DFT results

r2SCAN gives orthorhombic BeHF (space group I2₁2₁2₁) a mean atomic volume of 10.4 A^3/atom.

PET-MAD-S 1.6 (machine-learned potential) predicts that tetragonal B₇NP₆ (space group I4̄m2) has a formation energy of -0.40 eV/atom.

HSE06 gives rhombohedral ordered Mg₀.₄Cd₀.₂Hg₀.₄Te (space group R3m) a calculated Eg of 0.90 eV.

TM predicts that trigonal PbZnSSe (space group P3m1) has a formation energy of -0.56 eV/atom.